Computed values

Formula, Space group, Case, Method, Remark, Surface energy σ [J/m^2]
(101)-oriented Ca4As2O surface, I-42d, -, r2SCAN+rVV10, may be polar, 0.91
HfNb3Re2B4, Amm2, (001) surface, r²SCAN, -, 3.45
aluminum titanium nitride (AlTi7N8), Fm-3m, (100) surface, r²SCAN, -, 1.50
(10-1)-oriented V2La2NaKO8 surface, P2_1/m, -, r²SCAN, perhaps lowered by a distortion, 0.65